the gas-phase reaction Rh(CH$_3$O)F$_5$ + CH$_3$OH → Rh(CH$_3$O)$_2$F$_4$ + HF was studied in ωB97X-D3(BJ), where its Rh-O bond length in the first product (bond formed by the reaction) equals 1.94 Å, its Mayer bond order of the new Rh-O bond in the first product equals 0.68, its Hirshfeld charge q(Rh) in the first product equals 0.76 e, its length of the newly formed H–F bond in the second product equals 0.93 Å and its BO_Mayer(H–F) of the new bond in product 2 equals 0.97.

the gas-phase protolysis Rh(EtCp)(chd) + HCOOH → Rh(HCOO)(chd) + EtCpH (EtCpH: 1-ethylcyclopentadiene, chd: 1,3-cyclohexadiene) was studied in ωB97X-D3(BJ), where its Rh-O bond length in the first product (bond formed by the reaction) equals 2.15 Å, its Mayer bond order of the new Rh-O bond in the first product equals 0.77, its Hirshfeld charge q(Rh) in the first product equals 0.35 e, its length of the newly formed H–C bond in the second product equals 1.11 Å and its BO_Mayer(H–C) of the new bond in product 2 equals 0.92.